{"formula": "O interstitial near the SiO₂/4H-SiC(11̄00) interface", "case": "0.0 Å into the 4H-SiC from interface 2, bonded to 2 Si at charge +1, bonded to 2 Si at charge -2", "xc": "HSE06", "remark": "one site in one model; one charge is only metastable; its rebonding leaves an atom further out short of a bond; the defect moves or rebonds away from this site; its depth differs with its charge; this method missed its lab check", "Et − Ev (0/-1), 4H-SiC [eV]": 3.53, "0/-1 charge-transition level with respect to the 4H-SiC CBM, positive below it [eV]": -0.39, "(0/-1) charge transition level above the VBM of amorphous SiO₂ [eV]": 5.98, "E_CBM(a-SiO₂) − ε(0/-1) [eV]": 1.49}